Simulation summary

Crystal; Case; Theory; Remark; Reaction energy for separately adsorbed reactants and products [eV]
the reaction PH2* → PH* + H* on Si-terminated Mo3Si(110); -; r2SCAN+rVV10//rev-vdW-DF2; not checked against measurements; -0.39
reaction Al(hfac)(CH3)* → Al(CH3)* + hfac* on Al-terminated θ-CuAl2(001); hfac: hexafluoroacetylacetonate; optB88-vdW//rev-vdW-DF2; "this method puts whole depositions too far uphill; the surface itself rearranges"; 0.50